| Crystal | Symmetry | Method | DOS near E$_{F}$ (about ±0.2 eV) [states/eV per atom] |
|---|---|---|---|
| Ga$_{2}$Zn$_{2}$Pt$_{2}$Mg | R$\bar{3}$m | r2SCAN | 0.221 |